Rb<sub>3</sub>AgHg<sub>2</sub>Cl<sub>8</sub> (rubidium silver mercury chloride) in P-3m1 by r2SCAN+rVV10 => m<sub>e</sub>* (∥ ab) 0.39 m₀, electron effective mass along c 0.75 m₀
Li₄PbPtO₆ in C2, #5 by r2SCAN => energy separation between the two highest valence bands 0.11 eV
CsNaCd<sub>3</sub>O<sub>4</sub> (cesium sodium cadmium oxide) in Cm by r2SCAN => energy separation between the two highest valence bands 0.02 eV
BiCSc<sub>3</sub> in Pm-3m by r2SCAN => 11 component of the elastic stiffness tensor in Voigt notation 206 GPa, 12 component of the elastic stiffness tensor in Voigt notation 46.4 GPa, 44 component of the elastic stiffness tensor in Voigt notation 68.0 GPa
YBi<sub>2</sub>NpO<sub>8</sub> (yttrium bismuth neptunium oxide) in Cmmm by r2SCAN => heat of formation -2.32 eV atom⁻¹
CsNa<sub>3</sub>TiO<sub>4</sub> (cesium sodium titanium oxide) in P-1 by r2SCAN => 44 component of the elastic stiffness tensor in Voigt notation 21.4 GPa, 55 component of the elastic stiffness tensor in Voigt notation 21.8 GPa, 66 component of the elastic stiffness tensor in Voigt notation 26.1 GPa, 14 component of the elastic stiffness tensor in Voigt notation 3.8 GPa, 15 component of the elastic stiffness tensor in Voigt notation 7.5 GPa, 16 component of the elastic stiffness tensor in Voigt notation 4.0 GPa
CdC12N2H10Br2 in P-1 by r2SCAN+rVV10 => H–C nearest-neighbor distance 1.08 Å, N–C nearest-neighbor distance 1.34 Å, shortest C–C distance 1.35 Å, N–Cd nearest-neighbor distance 2.37 Å, H–Br nearest-neighbor distance 2.69 Å
Ca2ScHfP4 in P2/m by r2SCAN => plasma energy 3.08 eV, square root of the mean-square Fermi velocity 5.18 ×10⁵ m/s, bulk resistivity × electron mean free path 28.5 ×10⁻¹⁶ Ω m², ω<sub>p</sub>,min 2.34 eV, ħω_p (max) 3.43 eV, ρ<sub>0λ</sub> along the best axis 23.5 ×10⁻¹⁶ Ω m²
ZrOSe in P213 by r2SCAN => ratio of bulk to shear moduli (K/G) 2.43, longitudinal wave speed c<sub>L</sub> 5.78 km/s, transverse elastic wave velocity v<sub>t</sub> 2.98 km/s, mean acoustic wave velocity 3.34 km/s, T<sub>D</sub> 389 K, lower limit of lattice thermal conductivity 1.0 W/mK
V-Ru-Ir-Al compound VRuIrAl in F-43m by r2SCAN => V 3d PDOS per atom integrated over occupied states 3.7, band center ε_3d − E<sub>F</sub> of occupied V states -2.83 eV, Ru 4d PDOS per atom integrated over occupied states 7.5, band center ε_4d − E<sub>F</sub> of occupied Ru states -3.31 eV, Ir 5d PDOS per atom integrated over occupied states 8.0, band center ε_5d − E<sub>F</sub> of occupied Ir states -4.17 eV
In<sub>2</sub>S<sub>3</sub>SeZn in P1 by r2SCAN+rVV10 => bulk modulus B 41 GPa
MgMn5FeO12 in P1 by r2SCAN+U+rVV10 => ratio of bulk to shear moduli (K/G) 1.67, longitudinal wave speed c<sub>L</sub> 5.97 km/s, transverse elastic wave velocity v<sub>t</sub> 3.45 km/s, mean acoustic wave velocity 3.83 km/s, T<sub>D</sub> 518 K, lower limit of lattice thermal conductivity 1.5 W/mK
Sr-Ni-In compound SrNiIn in C2/m by r2SCAN => intensity reflection coefficient at 450 nm 49 %, intensity reflection coefficient at 550 nm 52 %, intensity reflection coefficient at 633 nm 55 %, intensity reflection coefficient at 650 nm 56 %
C<sub>19</sub>H<sub>15</sub>ClN<sub>2</sub>O in P-1 by r2SCAN+rVV10 => calculated band gap 1.78 eV
MnPtSb<sub>6</sub> (manganese platinum antimonide) in C2/m by r2SCAN+rVV10 => calculated band gap 0.00 eV
Y-Hf-Co compound Y<sub>4</sub>HfCo<sub>5</sub> in P4/mmm by r2SCAN => heat of formation -0.15 eV atom⁻¹
BCNiY in P4/nmm by r2SCAN => cell volume per atom 12.0 A^3/atom
K<sub>3</sub>NaFe<sub>2</sub>O<sub>8</sub> (potassium sodium iron oxide) in P-3m1 by r2SCAN+U shifted to the HSE06 gap => E<sub>onset</sub> (direct absorption, α = 1/μm) 3.51 eV, calculated offset of the absorption onset above the band gap 0.08 eV, E<sub>onset</sub> (direct absorption, α = 10/μm) 3.57 eV, α<sub>dir</sub>(589 nm) 0.00 per μm, η<sub>max</sub> of an ideal 0.5 μm thick solar cell (direct transitions only) 1.3 %
CaO<sub>4</sub>S in Pmn2<sub>1</sub> by HSE06 => calculated band gap 7.90 eV
Cu2AsTe4 in P-42m by r2SCAN+rVV10 => electronic density of states N(E<sub>F</sub>) with SO coupling 0.57 per eV per atom
GeSn<sub>4</sub>Te<sub>5</sub> in I4 by r2SCAN+rVV10 => calculated direct band gap with SOC 0.25 eV
Ag2Cr2AsS6 in C2/m by HSE06 => calculated minimum direct band gap 1.20 eV
Ca<sub>2</sub>AlTaO<sub>6</sub> (calcium aluminum tantalum oxide) in P2<sub>1</sub>/c by r2SCAN => magnitude of C<sub>Q</sub>(Al) 0.524 MHz, highest NQR transition frequency for Al 0.148 MHz, electric field gradient V<sub>zz</sub> at Ta 2.45 ×10²¹ V/m², Ta-site field-gradient asymmetry parameter 0.94, magnitude of C<sub>Q</sub>(Ta) 188 MHz, highest NQR transition frequency for Ta 36.4 MHz
Sr-La-Ni-Ga compound Sr<sub>2</sub>LaNi<sub>4</sub>Ga<sub>2</sub> in C2/m by r2SCAN => La 5d PDOS per atom integrated over occupied states 2.2, band center ε_5d − E<sub>F</sub> of occupied La states -2.37 eV, La 4f PDOS per atom integrated over occupied states 0.2, band center ε_4f − E<sub>F</sub> of occupied La states -1.69 eV, Ni 3d PDOS per atom integrated over occupied states 8.9, band center ε_3d − E<sub>F</sub> of occupied Ni states -1.73 eV